compound  symmetry  functional  unit cell dimension a [Å]  lattice parameter c [Å]  lab value
chalcopyrite CdSnP2  I-42d  revPBE  6.027  11.798  a = 5.901, c = 11.514 Å (chalcopyrite, 298 K)
theta-CuAl2  No. 140  r²SCAN+rVV10  5.986  4.793  a = 6.07, c = 4.89 Å (khatyrkite, X-ray diffraction)